Crystal  Space group  Method  Remark  Energy of mixing from BaAg2GeS4 and BaAg2GeSe4 in the I-42m structure [meV/atom]
monoclinic BaAg$_2$GeSe$_3$S  Cm, No. 8  DFT-LDA  doubtful: it includes the strain energy of another functional's geometry  4.285